Crystal & Space group & Functional & Result \\
\hline
K$_{2}$Mg(H$_{2}$P$_{2}$O$_{7}$)$_{2}$·2H$_{2}$O & P$\bar{1}$, triclinic & DFT-r2SCAN & nearest neighbours (H–O) 0.98 Å; nearest neighbours (P–O) 1.50 Å; nearest neighbours (Mg–O) 2.05 Å; nearest neighbours (K–O) 2.77 Å \\
Pb2 Te3 & C2/c, monoclinic & r²SCAN+rVV10 & nearest neighbours (Te–Te) 2.80 Å; nearest neighbours (Pb–Te) 3.14 Å \\
Ca1 Ni1 O8 Pt3 & R$\bar{3}$m, rhombohedral & r²SCAN+U & nearest neighbours (Pt–O) 2.03 Å; nearest neighbours (Ni–O) 2.11 Å; nearest neighbours (Ca–O) 2.41 Å \\
Fe3 Ge2 V2 & R3m, rhombohedral & DFT-r2SCAN & nearest neighbours (V–Fe) 2.35 Å; nearest neighbours (Fe–Ge) 2.36 Å \\
I1 N1 Zn2 & Pnma, orthorhombic & DFT-r2SCAN & nearest neighbours (Zn–N) 1.89 Å; nearest neighbours (Zn–I) 2.95 Å \\
Al1 O6 Y3 & R$\bar{3}$, rhombohedral & DFT-r2SCAN & nearest neighbours (Al–O) 1.94 Å; nearest neighbours (Y–O) 2.21 Å \\
N2 Y3 & R$\bar{3}$m, rhombohedral & r²SCAN+rVV10 & nearest neighbours (Y–N) 2.38 Å \\
BaCuO2 & Cmcm & DFT-r2SCAN & nearest neighbours (Cu–O) 1.87 Å; nearest neighbours (Ba–O) 2.66 Å \\
K1 Li6 O6 Ta1 & R$\bar{3}$m, rhombohedral & DFT-r2SCAN & nearest neighbours (Li–O) 1.94 Å; nearest neighbours (Ta–O) 2.01 Å; nearest neighbours (K–Li) 2.94 Å \\
SrAl2(P2O7)2 & P-1 & DFT-r2SCAN & nearest neighbours (P–O) 1.49 Å; nearest neighbours (Al–O) 1.84 Å; nearest neighbours (Sr–O) 2.47 Å \\
Cd2 K2 O3 & P2$_{1}$/c, monoclinic & DFT-r2SCAN & nearest neighbours (Cd–O) 2.15 Å; nearest neighbours (K–O) 2.68 Å \\
Sr2SiO4 & Fddd & DFT-r2SCAN & nearest neighbours (Si–O) 1.64 Å; nearest neighbours (Sr–O) 2.48 Å \\
Mo1 O4 Ta1 & I4$_{1}$md, tetragonal & r²SCAN+U & nearest neighbours (Mo–O) 1.96 Å; nearest neighbours (Ta–O) 1.97 Å \\
Bi$_{2}$(CO$_{3}$)$_{3}$ (dibismuth tricarbonate) & I2$_{1}$3, cubic & DFT-r2SCAN & nearest neighbours (C–O) 1.27 Å; nearest neighbours (Bi–O) 2.43 Å \\
Ba1 Ir4 S8 & C2/m, monoclinic & DFT-r2SCAN & nearest neighbours (Ir–S) 2.27 Å; nearest neighbours (Ba–S) 3.14 Å \\
ScTaO4 & Pnc2 & DFT-r2SCAN & nearest neighbours (Ta–O) 1.91 Å; nearest neighbours (Sc–O) 2.07 Å \\